Computed values

- La2SbTe3 (space group P4/nmm), (100) surface, 11.1 Å film: r2SCAN+SOC density of states within about 0.2 eV of the Fermi level 0.451 states/eV per atom
- Cr5Fe3 (space group Cmmm), (010) surface, 7.9 Å film: r2SCAN meta-GGA (remark: doubtful: the cells may be in different spin or electronic states, so their differences needn't come from the stated change) density of states within about 0.2 eV of the Fermi level 0.864 states/eV per atom, spin polarisation near the Fermi level -22.35 %, largest spin moment on one atom 2.929 μB
- RbO8 (space group C2/m): r2SCAN meta-GGA density of states within about 0.2 eV of the Fermi level 0.346 states/eV per atom
- Au3Zn (11-20) (space group No. 187), 8.7 Å slab: r2SCAN+SOC (remark: doubtful) density of states within about 0.2 eV of the Fermi level 0.232 states/eV per atom
- Co2GaAl (110) (space group No. 225), 6.0 Å slab: DFT (PBEsol) density of states within about 0.2 eV of the Fermi level 0.930 states/eV per atom
- BaPd2Sb2, (100) film, about 7 Å thick, with Cu for the outermost Pd: DFT (PBEsol) (remark: doubtful) density of states within about 0.2 eV of the Fermi level 0.499 states/eV per atom
- BaPdInSn2 (100) (space group No. 107), 9.7 Å slab: HISS density of states within about 0.2 eV of the Fermi level 0.423 states/eV per atom
- La8Zn (space group I4/mmm), (110) surface, 15.1 Å film: r2SCAN meta-GGA (remark: doubtful) density of states within about 0.2 eV of the Fermi level 1.308 states/eV per atom
- CaMg6Zn6 (10-11) (space group No. 191), 12.6 Å slab: optB88-vdW (remark: doubtful) density of states within about 0.2 eV of the Fermi level 0.363 states/eV per atom
- Ti2PS2 (space group No. 166), freestanding sheet, 3-layer: HSE06+D3(BJ) density of states within about 0.2 eV of the Fermi level 0.380 states/eV per atom
- Pt2In3, (0001) film, about 11 Å thick, with Sn for the outermost In: optB88-vdW density of states within about 0.2 eV of the Fermi level 0.501 states/eV per atom
- Zr5Ru4Ni (110) (space group No. 123), 9.1 Å slab: HSE06 hybrid DFT density of states within about 0.2 eV of the Fermi level 0.571 states/eV per atom
- ScPdAu4 (space group No. 12): HSE12s density of states within about 0.2 eV of the Fermi level 0.345 states/eV per atom
- HfCu2Si2 (100) (space group No. 139), 5.5 Å slab: r2SCAN meta-GGA (remark: doubtful) density of states within about 0.2 eV of the Fermi level 0.246 states/eV per atom
- VAu3 (100) (space group No. 129), 4.7 Å slab: DFT (PBEsol) density of states within about 0.2 eV of the Fermi level 0.338 states/eV per atom
- CoAlGe (100) (space group No. 129), 9.7 Å slab: r2SCAN meta-GGA density of states within about 0.2 eV of the Fermi level 0.414 states/eV per atom, spin polarisation near the Fermi level -12.59 %, largest spin moment on one atom 0.213 μB